crystal & system & method & remark & maximum atomic displacement of O relative to its ideal position [Å] \\
\hline
SrHfO3 perovskite (2 Gd_Sr + 1 Sr vacancy per 8 f.u.) & lowest arrangement found, stress-free, space group Pm & r2SCAN+rVV10 & not checked against measurements & 0.63 \\
PbTiO3 (perovskite, 8 f.u. cell, 6 Zr in place of Ti) & one quasi-random cell, stress-free, space group Cc & r2SCAN+rVV10 & not checked against measurements & 0.39 \\